Q: What does r2SCAN+rVV10 give for an R-type MoSe$_2$ homobilayer switching from AbA BcB to AbA CaC stacking by interlayer sliding (P$_⊥$ = 4 GPa, sites bottom → top, anions uppercase) (remark: not checked against measurements)?
A: The FK-model line energy of a shear stacking boundary is 1.381 eV/nm, the γ$_{DW}$ (tensile, Frenkel-Kontorova) is 2.228 eV/nm and the width of a tensile domain wall in the Frenkel–Kontorova model is 4.08 nm.

Q: What does r2SCAN+rVV10 give for an antiparallel bilayer of HfSe2 sliding from AbC AcB to AbC BaC stacking (under a vertical pressure of 4 GPa, sites lettered from the bottom, anions in capitals) (remark: not checked against measurements)?
A: The FK-model line energy of a shear stacking boundary is 1.119 eV/nm, the γ$_{DW}$ (tensile, Frenkel-Kontorova) is 1.752 eV/nm and the width of a tensile domain wall in the Frenkel–Kontorova model is 4.36 nm.

Task: estimate the rev-vdW-DF2 result for an antiparallel PtSe$_2$ homobilayer switching from AbC AcB to AbC BaC stacking by interlayer sliding (site order: bottom to top, uppercase = anion) (remark: not checked against measurements; sensitive to the choice of valence shells).
Answer: FK-model line energy of a shear stacking boundary 0.922 eV/nm, γ$_{DW}$ (tensile, Frenkel-Kontorova) 1.535 eV/nm and width of a tensile domain wall in the Frenkel–Kontorova model 4.49 nm

Q: What does rev-vdW-DF2 give for an R-type MoS$_2$ homobilayer switching from AbA BcB to AbA CaC stacking by interlayer sliding (anion sites in capitals, lowest plane first, at a biaxial strain of -2%) (remark: not checked against measurements; sensitive to the choice of valence shells)?
A: The FK-model line energy of a shear stacking boundary is 0.997 eV/nm, the γ$_{DW}$ (tensile, Frenkel-Kontorova) is 1.603 eV/nm and the width of a tensile domain wall in the Frenkel–Kontorova model is 6.68 nm.

Q: What does optB86b-vdW give for a bilayer of α-In2Se3-type In2S3 (fourfold side down) on α-In2Se3-type In2S3 (fourfold side up) sliding from AcBbA BcCaB to AcBbA CaAbC stacking (site order: bottom to top, uppercase = anion) (remark: not checked against measurements; a layer's own planes slip at some shifts, so it may keep its form only by symmetry; sensitive to the choice of valence shells)?
A: The FK-model line energy of a shear stacking boundary is 0.707 eV/nm, the γ$_{DW}$ (tensile, Frenkel-Kontorova) is 1.253 eV/nm and the width of a tensile domain wall in the Frenkel–Kontorova model is 6.28 nm.

Q: What does LDA give for a parallel bilayer of WSe2 sliding from AbA BcB to AbA CaC stacking (under a vertical pressure of 4 GPa, sites lettered from the bottom, anions in capitals) (remark: not checked against measurements)?
A: The FK-model line energy of a shear stacking boundary is 1.664 eV/nm, the γ$_{DW}$ (tensile, Frenkel-Kontorova) is 2.592 eV/nm and the width of a tensile domain wall in the Frenkel–Kontorova model is 3.78 nm.

Q: What does optB86b-vdW give for R-stacked bilayer H-MoTe$_2$ along the AbA BcB → AbA CaC sliding path (P$_⊥$ = 4 GPa, sites bottom → top, anions uppercase) (remark: not checked against measurements; sensitive to the choice of valence shells)?
A: The FK-model line energy of a shear stacking boundary is 1.483 eV/nm, the γ$_{DW}$ (tensile, Frenkel-Kontorova) is 2.375 eV/nm and the width of a tensile domain wall in the Frenkel–Kontorova model is 3.21 nm.

Q: What does optB86b-vdW give for an R-type WS$_2$ homobilayer switching from AbA BcB to AbA CaC stacking by interlayer sliding (anion sites in capitals, lowest plane first, at a biaxial strain of -2%) (remark: not checked against measurements; sensitive to the choice of valence shells)?
A: The FK-model line energy of a shear stacking boundary is 1.003 eV/nm, the γ$_{DW}$ (tensile, Frenkel-Kontorova) is 1.590 eV/nm and the width of a tensile domain wall in the Frenkel–Kontorova model is 7.42 nm.

Task: estimate the optB86b-vdW result for an antiparallel ZrSe$_2$ homobilayer switching from AbC AcB to AbC BaC stacking by interlayer sliding (anion sites in capitals, lowest plane first, at a biaxial strain of +2%) (remark: not checked against measurements; sensitive to the choice of valence shells).
Answer: FK-model line energy of a shear stacking boundary 0.607 eV/nm, γ$_{DW}$ (tensile, Frenkel-Kontorova) 0.932 eV/nm and width of a tensile domain wall in the Frenkel–Kontorova model 6.57 nm

Q: What does r2SCAN+rVV10 give for an antiparallel bilayer of PtS2 sliding from AbC AcB to AbC BaC stacking (sites lettered from the bottom, anions in capitals) (remark: not checked against measurements)?
A: The FK-model line energy of a shear stacking boundary is 0.917 eV/nm, the γ$_{DW}$ (tensile, Frenkel-Kontorova) is 1.525 eV/nm and the width of a tensile domain wall in the Frenkel–Kontorova model is 5.48 nm.

Q: What does optB86b-vdW give for an antiparallel HfS$_2$ homobilayer switching from AbC AcB to AbC BaC stacking by interlayer sliding (anion sites in capitals, lowest plane first, at a biaxial strain of +2%) (remark: not checked against measurements; sensitive to the choice of valence shells)?
A: The FK-model line energy of a shear stacking boundary is 0.649 eV/nm, the γ$_{DW}$ (tensile, Frenkel-Kontorova) is 0.989 eV/nm and the width of a tensile domain wall in the Frenkel–Kontorova model is 7.11 nm.

Task: estimate the rev-vdW-DF2 result for a bilayer of α-In2Se3 (fourfold side up) on α-In2Se3 (fourfold side down) sliding from AbBcA BaCcB to AbBcA CbAaC stacking (at +2% biaxial strain, sites lettered from the bottom, anions in capitals) (remark: not checked against measurements; sensitive to the choice of valence shells).
Answer: FK-model line energy of a shear stacking boundary 0.693 eV/nm, γ$_{DW}$ (tensile, Frenkel-Kontorova) 1.243 eV/nm and width of a tensile domain wall in the Frenkel–Kontorova model 5.26 nm